First-principles data

Crystal & Symmetry & Case & Theory & Remark & Result \\
\hline
monoclinic O$_{2}$Zr & - & (V$_{O}$ + Ta$_{Zr}$) complex, q = -3, 3-fold coordinated O site, host O–Zr bond lengths 2.05–2.16 Å & r²SCAN & such values missed their lab check & initial-state O 1s binding-energy shift from the perfect crystal (one atom 3.4 Å from the defect's centre, the lower in value of 2 sorts there) -0.50 eV; initial-state O 1s binding-energy shift from the perfect crystal (one atom 3.4 Å from the defect's centre, the higher in value of 2 sorts there) -0.38 eV; initial-state O 1s binding-energy shift from the perfect crystal (one atom 3.6 Å from the defect's centre, the 4th highest in value of 4 sorts there) -0.99 eV; initial-state O 1s binding-energy shift from the perfect crystal (one atom 3.6 Å from the defect's centre, the 3rd highest in value of 4 sorts there) -0.91 eV; initial-state O 1s binding-energy shift from the perfect crystal (mean over 2 atoms 3.6 Å from the defect's centre, the 2nd highest in value of 4 sorts there) -0.59 eV; initial-state O 1s binding-energy shift from the perfect crystal (one atom 3.6 Å from the defect's centre, the highest in value of 4 sorts there) -0.43 eV \\
α-quartz SiO2 & P3221 & Hf on Si's site next to a vacancy of O, charge +2 & r²SCAN & such values missed their lab check; an unsure alignment & initial-state O 1s binding-energy shift from the perfect crystal (one atom 2.4 Å from the defect's centre) 1.05 eV; initial-state O 1s binding-energy shift from the perfect crystal (one atom 2.7 Å from the defect's centre, the lower in value of 2 sorts there) 0.92 eV; initial-state O 1s binding-energy shift from the perfect crystal (one atom 2.7 Å from the defect's centre, the higher in value of 2 sorts there) 1.69 eV; initial-state Si 2p binding-energy shift from the perfect crystal (one atom 2.9 Å from the defect's centre) 2.23 eV; initial-state O 1s binding-energy shift from the perfect crystal (one atom 2.9 Å from the defect's centre) 1.80 eV; initial-state O 1s binding-energy shift from the perfect crystal (one atom 3.0 Å from the defect's centre) 0.88 eV \\
hexagonal La2O3 & P-3m1 & Zr on La's site next to a vacancy of O, charge +1, on the O site with 6 La at 2.73 Å & r²SCAN & such values missed their lab check & initial-state O 1s binding-energy shift from the perfect crystal (one atom 3.4 Å from the defect's centre, the higher in value of 2 sorts there) 0.36 eV; initial-state O 1s binding-energy shift from the perfect crystal (one atom 3.6 Å from the defect's centre) 0.11 eV; initial-state O 1s binding-energy shift from the perfect crystal (one atom 4.2 Å from the defect's centre) 0.10 eV; initial-state O 1s binding-energy shift from the perfect crystal (one atom 4.3 Å from the defect's centre) 0.08 eV \\
β-Ga2O3 & C2/m & Li on Ga's site next to Zr on Ga's site, charge -1, on the Ga site with 6 O at 1.94 to 2.07 Å & r²SCAN & such values missed their lab check & initial-state O 1s binding-energy shift from the perfect crystal (one atom 3.3 Å from the defect's centre) -1.38 eV; initial-state O 1s binding-energy shift from the perfect crystal (one atom 3.4 Å from the defect's centre) -1.08 eV; initial-state O 1s binding-energy shift from the perfect crystal (one atom 3.5 Å from the defect's centre) -0.15 eV; initial-state O 1s binding-energy shift from the perfect crystal (one atom 3.6 Å from the defect's centre) -0.33 eV \\